DFT results

A surface Au atom (bonded to H and 9 Au; 0.1 Å above the adsorbate-free surface's top heavy atom; one of 4 alike) beside the adsorbed product of the step H2 → H* + H* (H2 dissociates at a bond to H) on pristine gold (111) substrate (coverage 0.86 per nm²) was studied in PBEsol ΔSCF on r2SCAN+rVV10 geometries (remark: the real surface's full reconstruction is left out; the product may have lower forms), where its E<sub>B</sub>(Au 4f7/2) (E<sub>F</sub> = 0, calibrated to one experimental line) equals 83.76 eV and its gold 4f7/2 core-electron binding energy shift (ΔCEBE) from the same level in the substrate equals -0.18 eV.